Calculated properties

crystal	symmetry	system	method	result
BaTiS$_4$	C2/c	Nb$_{\mathrm{Ti}}$ center, 1 in 8	LDA	calculated occupied-unoccupied gap 0.149 eV
ZB indium(III) arsenide	-	Mn$_{\mathrm{In}}$ center, 12.5% Mn	HSE06	calculated occupied-unoccupied gap 0.000 eV; M$_{tot}$ per cell 3.998 μB; maximum local spin moment 4.278 μB
H$_3$Fe$_2$O$_3$Cl	R$\bar{3}$m	Cu$_{\mathrm{Fe}}$ center (4-fold site), 1 in 8	HSE06	calculated occupied-unoccupied gap 2.116 eV; M$_{tot}$ per cell 29 μB; maximum local spin moment 3.625 μB
Pd$_5$SnSe$_2$	-	neutral Sn$_{\mathrm{Se}}$ center in a sheet, 32-atom cell	HSE06	calculated occupied-unoccupied gap 0.000 eV